DFT results

| compound | system | theory | remark | result |
|---|---|---|---|---|
| the reaction MoOI2* → MoOI* + I* on Mo(110) precovered with 10.7 O per nm² | 1.12 nm² cell | optB88-vdW//rev-vdW-DF2 | the same calculation in rev-vdW-DF2 missed its lab check on clean surfaces' barriers; the layer rearranges into a higher form than its reference, and a lower one may exist; an adsorbed state may be short-lived; the layer has a lower arrangement that the search missed; the barrier may be too high, as the path starts above the reactants' lowest state; no saddle, and the path may rise further | energy of the proposed path's top above the adsorbed reactant 1.88 eV |
| elementary step Ni(CH3CH(CH3)NC(CH2)NCH(CH3)CH3)_ad → Ni_ad + CH3CH(CH3)NC(CH2)NCH(CH3)CH3_ad on silicon-terminated NiSi2(111) | - | rev-vdW-DF2 | this method missed its lab check; no saddle was found on the path | energy of the proposed path's top above the adsorbed reactant 0.28 eV |
| decomposition of chemisorbed or physisorbed SiClI to surface-bound SiI and Cl on Ni/Si-terminated NiSi(111) | - | RPBE//rev-vdW-DF2 | the surface itself rearranges; a bond is so stretched that an adsorbate may be little more than its pieces; no saddle, as the path falls straight to the products; further bonds break past the saddle | energy of the proposed path's top above the adsorbed reactant 0.26 eV |
| the reaction Al(C2H5)2* → Al(C2H5)* + C2H5* on Al-terminated Al3Ta(110) | - | rev-vdW-DF2 | this method missed its lab check; no saddle was found on the path; the top lies below the separated reactants or products | energy of the proposed path's top above the adsorbed reactant 0.08 eV |
| the reaction SiH2* → SiH* + H* on Si-terminated hexagonal MoSi2(10-11) | - | rev-vdW-DF2 | this method missed its lab check; no saddle was found on the path | energy of the proposed path's top above the adsorbed reactant 0.01 eV |
| the reaction RhCl(CO)2* → Rh(CO)2* + Cl* on Rh(111) precovered with 6.0 Cl per nm² | 1.01 nm² cell | RPBE//rev-vdW-DF2 | an adsorbed state may be short-lived; no saddle, and the path may rise further | energy of the proposed path's top above the adsorbed reactant 2.06 eV |
| the reaction ScI* → Sc* + I* on Al/Sc-terminated Al3Sc(111) | - | optB88-vdW//rev-vdW-DF2 | the same calculation in rev-vdW-DF2 missed its lab check; no saddle was found on the path | energy of the proposed path's top above the adsorbed reactant 0.90 eV |
| reaction Al(dmap)(CH3)* → Al(CH3)* + dmap* on Al/Ni-terminated NiAl(110) | dmap: 1-dimethylamino-2-propoxide | optB88-vdW//rev-vdW-DF2 | the same calculation in rev-vdW-DF2 missed its lab check; no saddle was found on the path | energy of the proposed path's top above the adsorbed reactant 0.89 eV |
| splitting of surface-bound Al(CH3) into one aluminum adatom and adsorbed CH3 on the (110) face of tungsten | - | rev-vdW-DF2 | this method missed its lab check; no saddle, as the path falls straight to the products | energy of the proposed path's top above the adsorbed reactant 0.64 eV |
| H loss from SiHN(C(CH3)(NCH3))(CH3)* to give SiN(C(CH3)(NCH3))(CH3)* + H* on the Ru(10-11) facet | - | RPBE//rev-vdW-DF2 | no saddle, as the path falls straight to the products | energy of the proposed path's top above the adsorbed reactant 0.51 eV |
| AlH2(CH3)* → AlH2* + CH3* on Al/Co-terminated CoAl(110) | - | rev-vdW-DF2 | this method missed its lab check; no saddle, as the path falls straight to the products | energy of the proposed path's top above the adsorbed reactant 1.09 eV; energy of the proposed path's top relative to the gas-phase reactant -2.60 eV |